Calculated properties

| formula | space group | theory | result |
|---|---|---|---|
| La$_2$Pt$_5$Zn$_3$ | #72 | r²SCAN | interband ε$_2$ at 3 eV 13; interband ε$_2$ at 5 eV 6.5 |
| In4Sn2Bi | R-3m | r²SCAN | interband ε$_2$ at 3 eV 7.5; interband ε$_2$ at 5 eV 1.5 |
| ZrNi$_2$Al$_3$ | #191 | r²SCAN | interband ε$_2$ at 0.5 eV 26; interband ε$_2$ at 0.75 eV 22; interband ε$_2$ at 1 eV 19; interband ε$_2$ at 1.25 eV 19; interband ε$_2$ at 1.5 eV 21; interband ε$_2$ at 2 eV 20 |
| Y$_2$WIr$_3$ | #194 | r²SCAN | interband ε$_2$ at 3 eV 20; interband ε$_2$ at 5 eV 9.9 |
| NiCu$_3$Au$_2$ | #65 | r²SCAN | interband ε$_2$ at 3 eV 8.4; interband ε$_2$ at 5 eV 5.5 |
| BaInSn | P3m1 | r²SCAN | interband ε$_2$ at 3 eV 13; interband ε$_2$ at 5 eV 6.3 |
| SrCa$_2$LaTe$_4$ | #10 | r2SCAN+rVV10 | interband ε$_2$ at 0.5 eV 0.11; interband ε$_2$ at 0.75 eV 0.80; interband ε$_2$ at 1 eV 1.1; interband ε$_2$ at 1.25 eV 1.5; interband ε$_2$ at 1.5 eV 1.1; interband ε$_2$ at 2 eV 0.46 |
| Pd7AgSb2 | I4/mmm | r²SCAN | interband ε$_2$ at 0.5 eV 70; interband ε$_2$ at 0.75 eV 36; interband ε$_2$ at 1 eV 29; interband ε$_2$ at 1.25 eV 25; interband ε$_2$ at 1.5 eV 17; interband ε$_2$ at 2 eV 15 |